When the (010) face of trisilver tetroxide (Ag3O4) in P21/c, #14 (4.6 Å film) is calculated with r2SCAN, the mean density of states in a window of roughly ±0.2 eV centred on E_F is 0.730 states/eV per atom. We ran r2SCAN on MnRaSbF in P4/nmm, #129 (remark: not the ground state) and found that its mean density of states in a window of roughly ±0.2 eV centred on E_F is 0.233 states/eV per atom, its spin polarization near E_F is -51.03 % and its largest atomic spin magnetic moment is 4.532 μ_B.